{"compound": "amorphous In-Ga-Zn oxide (In:Ga:Zn = 2:1:3)", "system": "O atom (bonded to 1 In and 3 Zn; 3.20 Å from the defect) at an O vacancy holding two H (charge 0; as two H on metals; the missing O was bonded to 4 In; nearest metals In at 2.2 Å, In at 2.3 Å, In at 2.4 Å, In at 2.8 Å and Zn at 3.0 Å)", "method": "HSE06 on r2SCAN geometries", "remark": "such values missed their lab check; a learned potential made the glass", "¹⁷O C_Q [MHz]": 1.36}
{"compound": "fluorinated bixbyite In₂O₃(111), F areal density 3.4 × 10¹⁴ cm⁻²", "system": "reaction In(tfac)3* → In vacancy + In(tfac)3(g) (tfac = trifluoroacetylacetonate) at a top In atom (originally bonded to 3 O and 3 F), 1.78 nm^2 surface supercell", "method": "HSE06-D3(BJ)//r2SCAN+rVV10", "remark": "not checked against measurements; a state may be metastable", "desorption energy (E_des) of the etch product [eV]": 2.87}
{"compound": "gaseous Ir(CH3S)F5", "method": "PW6B95-D3(BJ)//ωB97X-D3(BJ)", "remark": "spin-contaminated; a ground state's spin is unsure; strong spin-orbit coupling is left out", "energy of the quartet relative to the doublet [kJ/mol]": -7.2}
{"compound": "isolated Pd adatom on the 4H SiC(0001) surface in which each top Si atom carries a single H", "method": "rev-vdW-DF2", "remark": "the same calculation in r2SCAN+rVV10 missed its lab check on metal adatoms", "E_ad, free-atom reference (negative for exothermic adsorption) [eV]": -2.440}
{"compound": "a-SiO₂ after densification", "system": "reaction Si-O + NH3 → Si-NH2 + H-O of one molecule with one Si-O bond, for one 1.64 Å Si–O bond chosen for its low-energy transition state, attacked Si coordinated by 4 O, leaving O by 2 Si, Si–O–Si angle 122°", "method": "r2SCAN+rVV10", "remark": "the glass is a bond-switching model", "theoretical gamma-point energy gap of the simulation cell before exposure to the molecule [eV]": 6.13, "theoretical reactant-state energy gap of the cell at the Gamma point (molecule alongside) [eV]": 5.83, "theoretical band gap E_g at Γ for the transition structure [eV]": 5.30, "theoretical supercell band gap at Γ in the product state [eV]": 5.48}
{"compound": "MgZn₇Se₈", "space_group": "F-43m", "system": "iron atom occupying a zinc lattice site (FeZn), ordered-alloy host, Wyckoff position 24g, coordinated by 4 Se atoms (mean bond length 2.46 Å)", "method": "hybrid DFT (HSE06)", "remark": "this method missed its lab check on levels", "no-phonon line energy for electron trapping by the defect in charge state +1 [eV]": 2.15, "Franck–Condon shift for electron capture at charge +1 [eV]": 0.28, "average phonon energy ⟨ħω⟩ for electron trapping at a defect of charge +1 [meV]": 27, "HR factor S, lower limit (e⁻ capture, charge state +1)": 10.1, "classical barrier height E_b for radiationless electron capture at defect charge +1 [eV]": 3.15, "photoluminescence peak energy for radiative recombination of a conduction-band electron with the defect in charge state +1 [eV]": 1.87}
{"compound": "a-InZnO (In:Zn = 1:5)", "system": "O atom (bonded to 4 Zn; 3.78 Å from the defect) at an O vacancy holding one H (charge -1; as H on metal; the missing O was bonded to 1 In and 3 Zn; nearest metals Zn at 1.8 Å, Zn at 2.0 Å, Zn at 2.2 Å, In at 2.7 Å and Zn at 3.0 Å)", "method": "DFT (r2SCAN)", "remark": "not checked against measurements; a learned potential made the glass; it may ionize in a larger cell; metals trap two of the electrons, and in HSE06 such forms are almost never as stable as charge +1; includes a lasting rearrangement of the glass; without the cell's charged background, about 0.2 eV higher per unit of positive charge; with the core hole its sign may differ", "initial-state contribution to the O 1s binding energy shift from the average over O atoms in the defect-free film [eV]": -0.51, "ΔE_B(O 1s, initial state) with respect to the same site in the defect-free cell [eV]": -0.37}
{"compound": "the reaction CH2C(O)CHC(CH)O* → CHC(O)CHC(CH)O* + H* on Ir(100)", "method": "rev-vdW-DF2", "stretched C-H bond length in the TS geometry (bond breaking) [Å]": 1.48, "absolute value of the transition-state imaginary frequency, frozen slab [1/cm]": 748, "q_ads(TS), net Bader charge [e]": -0.99, "change in forward activation energy on including zero-point energy [eV]": -0.15}
{"compound": "trigonal LN", "system": "selenium atom occupying an oxygen lattice site (SeO)", "method": "hybrid DFT (HSE06)", "remark": "a further charge may be stable", "maximum stable charge state, q_max [e]": 4, "lower limit of the stable charge states [e]": 0.00}
{"compound": "amorphous Ga-Zn oxide (Ga:Zn = 5:1)", "system": "Ga atom (with a share of the trapped electrons; neighbours O at 1.89, 1.94 and 2.00 Å; nearest metal Ga at 2.41 Å; 2.54 Å from the defect) at interstitial H (charge -1; as a hydroxyl; nearest metals Zn at 2.5 Å, Ga at 2.5 Å, Ga at 2.6 Å, Ga at 2.6 Å and Ga at 2.8 Å)", "method": "HSE06 on r2SCAN geometries", "remark": "such values missed their lab check; a learned potential made the glass; metals trap two of the electrons", "C_Q (e²qQ/h) of ⁷¹Ga [MHz]": -30.6, "asymmetry η_Q of the quadrupole coupling tensor": 0.40}
{"compound": "fragmentation of surface-bound SiH₃N(CH₃)₂ into N(CH₃)₂ and SiH₃ adsorbates on Si-terminated NbSi₂(10-12) after preadsorption of 16.3 × 10¹⁴ F atoms/cm²", "system": "cell cross-section 1.53 nm^2", "method": "optB88-vdW//rev-vdW-DF2", "remark": "the same calculation in rev-vdW-DF2 missed its lab check on clean surfaces' barriers; the layer has a lower arrangement that the search missed; a structure isn't fully relaxed; the surface itself rearranges; the layer rearranges into a higher form than its reference, and a lower one may exist; may include a further rebuilding of the surface; the barrier may be too low, as DFT didn't follow the whole path", "transition-state energy relative to the gas-phase reactant [eV]": 1.68}
{"compound": "amorphous form of Ga₂O₃", "system": "O atom (bonded to 2 Ga; 3.52 Å from the defect) at an O vacancy (charge 0; the missing O was bonded to 3 Ga; nearest metals Ga at 2.1 Å, Ga at 2.1 Å, Ga at 2.3 Å, Ga at 3.0 Å and Ga at 3.2 Å)", "method": "LAK on r2SCAN geometries", "remark": "such values missed their lab check; a learned potential made the glass", "¹⁷O C_Q [MHz]": -5.70}
{"compound": "wurtzite beryllia", "system": "iridium atom occupying a beryllium lattice site (IrBe)", "method": "hybrid DFT (HSE06)", "nearest-neighbour Ir–O distance, charge state -3 [Å]": 1.98, "off-center displacement of Ir (charge state -3) [Å]": 0.55, "nearest-neighbour Ir–O distance, charge state -5 [Å]": 2.17, "off-center displacement of Ir (charge state -5) [Å]": 0.06}
{"compound": "silicon nitride Si-N scission by HF₂⁻ with NH₄⁺ (aqueous, cluster model Si(NHSiH₃)(OH)₂-NHSiH₃)", "system": "1 M pre-complexed etchant, +3 explicit H2O, associative route", "method": "r2SCAN-D4/SMD//B3LYP-D4", "remark": "this method missed its lab check", "relative free energy of the product complex (PC) at 25 °C, with the sum of the isolated reactants set to zero [kJ/mol]": -29.4}
{"compound": "single Cr atom adsorbed on clean InAs(110)", "method": "HSE06//r2SCAN+rVV10", "remark": "the same calculation in r2SCAN+rVV10 missed its lab check on barriers; the adatom is metastable, as it's lower once it enters or rearranges the surface; it may sink or react before it hops; it lies within the top layers, so is no ordinary adatom", "adatom migration barrier for hopping in the most favorable direction [eV]": 0.279}
{"compound": "HfZrO4", "space_group": "Pc", "system": "Sc on Hf's site next to a vacancy of O, on the O site with 2 Hf + 1 Zr neighbours at a mean 2.11 Å, net spin 1 μB at charge -2 and 0 μB at charge -3, in a metastable form at charge -2", "method": "hybrid DFT (HSE06)", "remark": "the pair isn't bound at some charges; such values missed their lab check", "Franck–Condon shift d_FC in charge state -2, from the geometry of charge state -3 [eV]": 0.91, "S (q = -2, from the q = -3 geometry)": 35, "accepting-mode phonon energy ħΩ for charge state -2, along the -2/-3 configuration coordinate [meV]": 20, "Franck–Condon shift d_FC in charge state -3, from the geometry of charge state -2 [eV]": 0.83, "S (q = -3, from the q = -2 geometry)": 27, "accepting-mode phonon energy ħΩ for charge state -3, along the -2/-3 configuration coordinate [meV]": 23}
{"compound": "V_O–2H complex near the a-SiO₂/β-Ga₂O₃(-201) interface", "system": "1.0 Å from interface 1 on the β-Ga₂O₃ side", "method": "HISS", "remark": "one site in one model; a metastable level in HSE06; the same calculation in HSE06 missed its lab check", "(+1/0) CTL referenced to the VBM of β-Ga₂O₃ [eV]": 3.99}
{"compound": "Br transfer from adsorbed SiBr₃CH₃ to the Si/Ti-terminated C54-TiSi₂(131) surface (unit cell with a < b < c) to give SiBr₂CH₃* and Br*", "method": "RPBE//rev-vdW-DF2", "remark": "not checked against measurements", "reaction energy at infinite separation of the adsorbed species [eV]": -2.02}
{"compound": "interstitially dissolved C in the subsurface region of Ti₅Si₃(0001) terminated by Si and Ti", "system": "most stable subsurface site at depths of 2.15 to 4.3 Å, 2.1 C per nm²", "method": "RPBE on rescaled rev-vdW-DF2 geometries", "remark": "the same calculation in rev-vdW-DF2 missed its lab check on pure metals", "energy change on absorbing C from CH₄(g) and releasing 2 H₂(g) (negative if energetically favourable) [eV]": -0.57, "relative energy (on-surface carbon taken as zero) [eV]": -1.82}
{"compound": "gaseous Sc(OEt)3", "system": "name: triethoxoscandium", "method": "ωB97X-D3(BJ)", "Hirshfeld charge of the scandium atom [e]": 0.81, "Hirshfeld partial charge on each ethoxide ligand [e]": -0.27}
{"compound": "amorphous In-Ga-Zn-O (In:Ga:Zn = 1:4:1)", "system": "Ga atom (bonded to 5 O at 1.91 to 2.04 Å), quenched, defect-free, sample ID 5", "method": "r2SCAN with semicore states", "remark": "such values missed their lab check; a learned potential made the glass", "C_Q (e²qQ/h) of ⁷¹Ga [MHz]": -12.6}
{"compound": "aqueous W-O scission with HF₂⁻ as the etching species (WO₂(OH)-OWO₂OH cluster for WO₃)", "system": "6 additional explicit waters, etchant concentration 1 mol L⁻¹, via initial coordination of the entering ligand to the metal, not the lowest route located", "method": "LC-ωPBE-D3(BJ)/SMD//B3LYP-D4", "remark": "this method missed its lab check; the metal has fewer neighbors than in many solids, so may react far more easily than its film; the metal may hold too few waters; ωB97M-V's barriers on metals are below measured ones; forms with a further bridge, which can be much lower, were left out", "largest free energy barrier at 25 °C measured from the reactants or any preceding minimum [kJ/mol]": 56.3}
{"compound": "a-InGaO (In:Ga = 3:1)", "system": "O atom (of a hydroxyl; neighbours In at 2.25 Å (which has 5 O), In at 2.28 Å (6 O), In at 2.36 Å (7 O); H at 1.013 Å; 1.01 Å from the defect) at interstitial H (charge -1; as a hydroxyl; nearest metals In at 2.5 Å, In at 2.5 Å, In at 2.6 Å, In at 2.8 Å and In at 3.2 Å)", "method": "LAK ΔSCF on r2SCAN geometries", "remark": "a learned potential made the glass; metals trap two of the electrons, and in HSE06 such forms are almost never as stable as charge +1; includes a lasting rearrangement of the glass; without the cell's charged background, about 0.2 eV higher per unit of positive charge", "O 1s core-level shift (CLS) from the mean O binding energy in the pristine film [eV]": 0.61}
{"compound": "amorphous Ta₃N₅ network", "system": "reaction Ta-N + HBr → Ta-Br + H-N of one molecule with one Ta-N bond, at one 1.94 Å bond picked for a low product, with the attacked Ta bonded to 5 N, and the leaving N to 3 Ta at angles of 100° and 102° to the bond, before the molecule comes", "method": "r2SCAN+rVV10", "remark": "a learned potential made the glass", "Bader charge on the attacked Ta atom [e]": 2.56, "Bader charge on the leaving N atom [e]": -1.41}